Simulation summary

crystal, space group, system, functional, remark, result
CdCu2SiSe3Te, Cm, -, PBEsol, -, electron effective mass 0.05 m_e
RbCsSe6, P1, -, PET-OMat-S (machine-learned potential), -, E_form -0.54 eV atom⁻¹
Cu3Pt4, I4/mmm, "(100) surface plane, 6.8-Å-thick slab", HSE06, -, calculated bandgap energy 0.00 eV
α-PbO2-type GeO2, Pbcn, -, r2SCAN, doubtful, harmonic average of the effective mass of holes over crystal directions 0.966 m_e
Cs2V5O13, I4mm, -, r2SCAN+rVV10, -, maximum local spin moment 0.601 μB
GaSc3O6, Cmc21, "neutral V(O) (site 1 of 4), supercell of 40 atoms", HSE06, -, largest host-atom relaxation distance 0.208 Å
WTa2Zr3C6, P1, "neutral V(Zr) (site 2 of 3), relative to the pure elements, supercell of 36 atoms", HSE06, doubtful: it includes the strain energy of another functional's geometry, energy of formation 6.17 eV
Pb7GaS4Te4, Cm, near pair, r2SCAN, doubtful: it includes the strain energy of another functional's geometry, pair binding energy (negative = bound) -0.359 eV
TiNb3C2Ge2, P3m1, -, SevenNet-l3i5 (machine-learned potential), -, E_form -0.64 eV atom⁻¹
RbCsTe3, Cc, "neutral Cs(Rb), relative to the pure elements, supercell of 30 atoms", r2SCAN, doubtful: it includes the strain energy of another functional's geometry, energy of formation -0.01 eV
InGa5P3As3, Pmm2, "neutral Ga vacancy (next to 3 As and 1 P), 24-atom cell, from the pure elements", LDA, doubtful: it includes the strain energy of another functional's geometry, energy of formation 3.59 eV
SnGe5Si8, R3m, "neutral V(Si) (site 8 of 8), supercell of 42 atoms", HSE06, doubtful: a label or description may not fit the structure that was computed, average DOS within approximately ±0.4 eV of the Fermi level 0.120 states/eV per atom
Al2Co8MoNb, P3m1, "neutral V(Co) (site 1 of 4), supercell of 36 atoms", r2SCAN, -, average nearest-neighbor outward relaxation at the defect site -0.198 Å; largest host-atom relaxation distance 0.223 Å
In2TeSe, R-3m, -, PET-MAD-S 1.6 (machine-learned potential), -, softest optical mode frequency at q = 0 (negative if unstable) 40.99 1/cm
Hg2CdSTe2, Imm2, "Au(Hg) (next to 4 Te), substitution level 1/10", mBEEF, -, calculated E_gap (HOMO-LUMO) 0.000 eV
anti-rutile Ti2N, -, -, vdW-DF-cx, -, average DOS within approximately ±0.4 eV of the Fermi level 0.513 states/eV per atom